First-principles data

formula; system; theory; remark; harmonic wavenumber [cm-1]
bare Ru(0001); "band of the skeletal bend at Si bonded to three C and three Ru (mixed with the symmetric Ru-Si stretch of Si bonded to three C and three Ru; Ru-C stretch of CH3 bonded to Ru and Si; one mode per cell) at the reacting site after the step SiHMe3 → SiMe3* + H*, 1.0 nm² cell"; GGA-PBEsol; "such values missed their lab check in r2SCAN+rVV10; the product may have lower forms"; 333